{"compound": "initially clean, siloxane-terminated α-quartz SiO₂(0001) surface after adsorption of 7.0 HF molecules per nm²", "system": "surface unit cell of 1.44 nm²", "method": "r²SCAN+rVV10", "remark": "a rebuilt layer, which a real surface needn't reach; from a provisional projection", "mean ICOHP of the intact back bonds to O before the modification (lifted surface Si bonded to 2 F of the added atoms) [eV]": -9.17, "mean ICOHP of the intact back bonds to O after the modification (lifted surface Si bonded to 2 F of the added atoms) [eV]": -9.40}
{"compound": "CH₃CHCH* → CH₂CHCH* + H* on Hf/N-terminated HfN(100)", "method": "harmonic transition-state theory on RPBE//rev-vdW-DF2", "remark": "the program warned about an electronic state", "log10 of the forward rate constant in s⁻¹ (200 °C)": -1.8, "log10 of the forward rate constant in s⁻¹ (300 °C)": 0.5, "log10 of the forward rate constant in s⁻¹ (400 °C)": 2.2, "log10 of the backward rate constant in s⁻¹ (300 °C, per site at unit coverages)": -0.2}
{"compound": "cubic BN (boron nitride)", "space_group": "#216", "system": "nitrogen vacancy defect, most favourable atomic arrangement for each defect charge", "method": "r²SCAN", "remark": "not checked against measurements", "transition level above valence band (+1/0) [eV]": 3.97, "pressure coefficient of the transition level's height above the valence band (+1/0) [meV/GPa]": -3, "pressure coefficient of the transition level's depth below the conduction band (+1/0) [meV/GPa]": 6}
{"compound": "SiBr₃N(CH₃)₂* → N(CH₃)₂* + SiBr₃* on the Si-terminated (10-11) surface of hexagonal MoSi₂", "method": "harmonic transition-state theory on r²SCAN+rVV10//rev-vdW-DF2", "remark": "the same calculation in rev-vdW-DF2 missed its lab check on barriers; a lower path, on which other bonds change too, may exist", "log10 of the forward rate constant in s⁻¹ (200 °C)": -3.0, "log10 of the forward rate constant in s⁻¹ (300 °C)": -0.2, "log10 of the forward rate constant in s⁻¹ (400 °C)": 1.8, "log10 of the reaction probability per collision from the gas (300 °C)": -12.2}
{"compound": "InGaZnO₄ in a low-density amorphous state at 5.24 g/cm³", "system": "O atom (bonded to 2 Ga and 1 Zn at 1.84 to 2.04 Å), pristine, quenched model 4", "method": "r²SCAN with semicore states", "remark": "such values missed their lab check; a learned potential made the glass", "quadrupole coupling C_Q of ¹⁷O [MHz]": 6.13}
{"compound": "reaction AlH(N(CH3)2)* → Al(N(CH3)2)* + H* on Al-terminated Al3Ta(110)", "method": "RPBE//rev-vdW-DF2", "remark": "the top lies below the separated reactants or products", "activation barrier from the adsorbed reactant [eV]": 0.72}
{"compound": "ZnMe2 adsorbed on hydroxylated wurtzite ZnO(10-10), with 3.0 terminal OH, 3.0 bridging OH and 3.0 H2O per nm²", "system": "intact molecule, surface coverage 0.75 nm^-2", "method": "r²SCAN+rVV10", "deformation energy of the surface [eV]": 0.25, "deformation energy of the adsorbate [eV]": 0.08, "interaction energy of the deformed adsorbate and surface [eV]": -0.95, "nonlocal dispersion term of the adsorption energy [eV]": -0.29}
{"compound": "anatase polymorph of TiO₂ doped substitutionally with 1 Sr (for Ti) and interstitially with 2 H per 16 formula units", "system": "most stable of the configurations tested, unstressed, C2 space group", "method": "r²SCAN+rVV10", "remark": "not checked against measurements", "share of O in the valence band edge": 0.97, "share of Ti in the conduction band edge": 0.96}
{"compound": "m-zirconium oxide", "system": "complex formed by a fluorine-on-oxygen substitution and a nitrogen-on-oxygen substitution, charge 0, on the O site with 3 Zr at 2.05 to 2.16 Å and the O site with 4 Zr at 2.15 to 2.27 Å, atom: N with 4 Zr at 2.12 to 2.22 Å, 1 F at 2.55 Å and 3 O at 2.65 to 2.73 Å, part of the defect", "method": "HSE06 ΔSCF on r²SCAN geometries", "remark": "such values missed their lab check", "core-level N 1s binding-energy shift (relative to N on O's site at charge -1) [eV]": 0.33}
{"compound": "fragmentation of adsorbed SiH₄ into adsorbed SiH₃ and one hydrogen adatom on the Si-terminated (111) face of C54 TiSi₂ precovered with chlorine at an areal density of 7.3 atoms/nm²", "system": "1.36 nm² surface supercell", "method": "harmonic transition-state theory on rev-vdW-DF2", "remark": "this method missed its lab check on clean surfaces' barriers; the surface itself rearranges; the layer rearranges into a lower form than its reference; the layer has a lower arrangement that the search missed; counts from the reactant's rearranged layer; the top may be too high, as its layer is in a higher form than the reactant's; may include a further rebuilding of the surface", "log10 of the forward rate constant in s⁻¹ (200 °C)": 5.3, "log10 of the forward rate constant in s⁻¹ (300 °C)": 6.2, "log10 of the forward rate constant in s⁻¹ (400 °C)": 6.9}
{"compound": "fluorinated m-HfO₂(-111), F areal density 18.3 × 10¹⁴ cm⁻²", "system": "reaction Hf* + F* + CH3OH(g) → Hf(OCH3)* + HF(g) at a top Hf atom (originally bonded to already come out onto the surface, 6.3 Å from its site, and has 6 F), rebuilt surface geometry, in-plane cell area 1.31 nm²", "method": "rev-vdW-DF2//r²SCAN+rVV10", "remark": "not checked against measurements; includes a rearrangement of the surface; the surface has many rebuilt forms, and lower ones may exist; the surface is metastable, as it has a lower form", "reaction energy of the ligand's uptake [eV]": 0.25}
{"compound": "O-Ru(PhEt)(Et-chd·H)* on a-Al₂O₃ (7.2 OH per nm²), formed by reaction of Ru(PhEt)(Et-chd) with O-H*", "system": "reaction Ru(PhEt)(Et-chd·H)* + H2 → Ru(Et-chd·H)(H2)* + PhEt (with further changes of bonds), 1.11 nm² surface unit cell", "method": "optB88-vdW//r²SCAN+rVV10", "remark": "not checked against measurements; one patch of a glass that a learned potential made; other bonds change too; the slab has a lower form", "reaction energy (from the separated reactants to the separated products) [eV]": 0.21}
{"compound": "amorphous oxide of In and Zn in the atomic ratio 1:1", "system": "90 O atoms, pristine, quenched model 4", "method": "r²SCAN", "remark": "not checked against measurements; a learned potential made the glass", "mean initial-state O 1s binding-energy shift (of the 4 bonded to 2 In and 1 Zn, relative to the mean of all) [eV]": -0.45, "mean initial-state O 1s binding-energy shift (of the 22 bonded to 2 In and 2 Zn, relative to the mean of all) [eV]": 0.04, "mean initial-state O 1s binding-energy shift (of the 3 bonded to 2 In and 3 Zn, relative to the mean of all) [eV]": -0.09, "mean initial-state O 1s binding-energy shift (of the 4 bonded to 3 In, relative to the mean of all) [eV]": -0.15, "mean initial-state O 1s binding-energy shift (of the 23 bonded to 3 In and 1 Zn, relative to the mean of all) [eV]": 0.05, "mean initial-state O 1s binding-energy shift (of the 10 bonded to 4 In, relative to the mean of all) [eV]": 0.01}
{"compound": "tetragonal CaZn₁₁", "space_group": "#141", "system": "after r2SCAN structural relaxation", "method": "GGA-PBEsol", "product ρλ of resistivity and mean free path (constant mean free path, along a) [×10⁻¹⁶ Ω m²]": 21.4, "product ρλ of resistivity and mean free path (constant mean free path, along c) [×10⁻¹⁶ Ω m²]": 25.4, "product ρλ of resistivity and mean free path (constant mean free path, from the conductivity's mean over directions) [×10⁻¹⁶ Ω m²]": 22.6}
{"compound": "amorphous-phase In₂O₃", "system": "O atom (bonded to 3 In; 3.78 Å from the defect) at interstitial H (charge +1; as a hydroxyl; nearest metals In at 2.6 Å, In at 2.8 Å, In at 2.9 Å, In at 3.2 Å and In at 3.3 Å)", "method": "LAK on r²SCAN geometries", "remark": "such values missed their lab check; a learned potential made the glass", "quadrupole coupling C_Q of ¹⁷O [MHz]": 4.60}
{"compound": "fluorinated beta-Ga₂O₃(010), 11.6 F/nm²", "system": "reaction Ga* + 3 F* + Htfac(g) → Ga vacancy + GaF2(tfac)(g) + HF(g) (tfac = trifluoroacetylacetonate) at a top Ga atom (originally bonded to 3 F and 2 O), surface unit cell of 1.37 nm²", "method": "r²SCAN+rVV10", "remark": "this method missed its lab check on which materials etch; the surface is metastable, as it has a lower form", "overall reaction energy per atom removed [eV]": 4.04}
{"compound": "trifluoroacetylacetone (enol) adsorbed on Si(100)-(2×1), with one H on each dimer atom", "system": "coverage 0.85 per nm², intact", "method": "r²SCAN+rVV10", "remark": "at best metastable, as a reacted form is lower in r2SCAN+rVV10", "deformation energy of the surface [eV]": 0.01, "deformation energy of the adsorbate [eV]": 0.01, "interaction energy of the deformed adsorbate and surface [eV]": -0.38, "nonlocal dispersion term of the adsorption energy [eV]": -0.30}
{"compound": "bare Mo(110) substrate", "system": "ordered monolayer of the phosphonic acid C10H6F17O3P (R-PO(OH)2 → RPO3H* + ½ H2, R = 1H,1H,2H,2H-perfluorodecyl), coverage 2.86 molecules nm⁻², 1 per surface cell", "method": "r²SCAN+rVV10 on rev-vdW-DF2 geometries", "remark": "this kind of calculation missed its lab check; such changes were mostly too negative", "change in work function on coating [eV]": -0.90}
{"compound": "initially bare AlN(10-10) surface at HF coverage of 3.2 nm⁻²", "system": "reaction HF(g) → HF(surface, split or whole), surface unit cell of 0.93 nm²", "method": "rev-vdW-DF2//r²SCAN+rVV10", "remark": "not checked against measurements", "mean reaction energy (from zero up to this coverage) [eV]": -3.50, "mean reaction energy (from 2.2 per nm² up to this coverage) [eV]": -3.20}
{"compound": "gas-phase dissociation IrCp(CO)(N2) → Ir(CO)(N2) + Cp", "method": "r²SCAN-D4//ωB97X-D3(BJ)", "remark": "not checked against measurements", "bond dissociation energy at 0 K [eV]": 3.44}
{"compound": "clean (0001) surface of cobalt", "system": "etch step HBr(g) → Br (on 3 Co) + H (on 3 Co) (HBr breaking its H-Br bond), surface unit cell of 0.84 nm²", "method": "r²SCAN+rVV10", "zero-point correction to the reaction energy (from the separated reactants to the product) [eV]": 0.05}
{"compound": "O₂ as a molecular interstitial in an amorphous oxide with cation composition Ga:Zn = 1:1", "system": "at a void-edge site hosting molecular O₂ (S = 1) at q = 0, one O coordinated to Zn at 2.39 Å and the other to no metal", "method": "DD-PBE0", "remark": "a learned potential made the glass; not checked against measurements, and a related check on crystals missed; one site in one model", "transition level below conduction band (0/-2) [eV]": 1.38, "transition level below conduction band (0/-1) [eV]": 1.73, "transition level below conduction band (-1/-2) [eV]": 1.04}
{"compound": "tetragonal Ti₂CN", "space_group": "#141", "system": "copper-on-nitrogen substitution, ordered alloy", "method": "r²SCAN", "Bader charge of Cu [e]": -0.84, "magnetic moment of Cu [μB]": 0.0, "relaxation volume [Å³]": 10.5, "shortest Cu-Ti distance [Å]": 2.33, "shortest Cu-C distance [Å]": 3.02}
{"compound": "the reaction SiI3OC(CH3)(CHC(CH3)(O))* → acac* + SiI3* on Si-terminated CoSi2(111)", "system": "acac: acetylacetonate", "method": "rev-vdW-DF2", "remark": "this method missed its lab check; a lower, chelated state may have been missed; only an estimate, as no saddle converged", "activation barrier from the adsorbed reactant [eV]": 0.59}
{"compound": "twin boundary in MoP (WC-type, twin plane (31-44))", "method": "r²SCAN", "remark": "not checked against measurements", "grain boundary energy [J/m²]": 1.652, "excess volume per area [Å]": 0.30}
{"compound": "Si3N4 on the polar faces of GaN", "system": "N atom (bonded to 1 H at 1.03 Å, 2 Si at 1.90 to 1.91 Å and 1 Ga at 2.11 Å; 4.0 Å from the defect's centre; 1.4 Å into the amorphous Si3N4 from the interface at the Ga face (0001) of GaN) at a Ga dangling bond (backed by three N) (charge +1; 1.1 Å into the GaN from the interface at the Ga face (0001) of GaN) in a stack", "method": "PBEsol ΔSCF on HSE06 geometries", "remark": "atoms' shifts narrowly missed their lab check; one small model of the interface; includes this model's interface dipole", "core-level N 1s binding-energy shift (relative to the mean line inside the GaN without the defect) [eV]": 1.91, "initial-state part of the N 1s shift (relative to the mean line inside the GaN without the defect) [eV]": 1.37, "final-state (screening) part of the N 1s shift (relative to the mean line inside the GaN without the defect) [eV]": 0.54}
{"compound": "ytterbium-doped ZrO₂ in the polar Pca2_1 phase, Yb on 6.25% of cation sites with compensating V_O on 1.56% of O sites", "system": "zero external stress, one Zr₃₀Yb₂O₆₃ SQS supercell, one domain, index 1 for the long axis and 3 for the polar axis, pointing along P relative to fluorite", "method": "LDA", "remark": "not checked against measurements", "elastic constant C44 [GPa]": 80, "elastic constant C55 [GPa]": 81, "elastic constant C66 [GPa]": 116}
{"compound": "CuAl2", "space_group": "I4/mcm", "system": "H trapped at a vacancy of Al", "method": "r²SCAN+rVV10 on rescaled r²SCAN geometries", "remark": "not checked against measurements", "log10 of the vacancies per host atom needed to trap half of the H (100 °C)": -4.1, "log10 of the vacancies per host atom needed to trap half of the H (400 °C)": -2.3, "log10 of the vacancies per host atom needed to trap half of the H (800 °C)": -1.5}
{"compound": "amorphous In-Ga-Zn-O (In:Ga:Zn = 3:1:1)", "system": "In atom (bonded to 5 O at 2.06 to 2.35 Å), pristine, quenched model 2", "method": "r²SCAN with semicore states", "remark": "such values missed their lab check, which had only other elements; a learned potential made the glass", "quadrupole coupling C_Q of ¹¹⁵In [MHz]": -283}
{"compound": "wurtzite AlN with Gd on 33.3% of the cation sites", "system": "stress-free, one quasi-random Al32Gd16N48 cell, single domain", "method": "r²SCAN", "remark": "the same calculation in r2SCAN+rVV10 missed its lab check", "piezoelectric constant d33 [pm/V]": 13.5, "piezoelectric constant d31 [pm/V]": -6.3, "piezoelectric constant d15 [pm/V]": -6.4, "piezoelectric constant d33,f of a clamped film (along c) [pm/V]": 7.37}
{"compound": "the reaction SiH3F* → SiH3* + F* on Si-terminated PtSi(011) (axes b < a < c)", "method": "RPBE//rev-vdW-DF2", "energy of the transition state relative to the gas-phase reactant [eV]": 0.93}
{"compound": "reaction CoCl* → Co* + Cl* on the Co/Si-terminated CoSi(100) surface", "method": "RPBE//rev-vdW-DF2", "activation barrier from the adsorbed reactant [eV]": 0.74}